Computed values

| Formula | System | Method | Remark | Diagonal component of the surface stress tensor along the 4.77 Å cell edge (tension positive) [N/m] | Surface stress f⊥ (perpendicular to the 4.77 Å cell edge, positive for tension) [N/m] | Magnitude of the surface shear stress along the 4.77 Å cell edge [N/m] |
|---|---|---|---|---|---|---|
| freestanding (100)-oriented film of GeO2 in the α-PbO2 structure (Pbcn, 6 cation layers thick) | indexed on a 4.3 × 5.3 × 4.8 Å cell, with 1 H2O taken up on each face per 25 Å² cell | r2SCAN+rVV10 | not checked against measurements | -2.95 | -0.96 | 0.00 |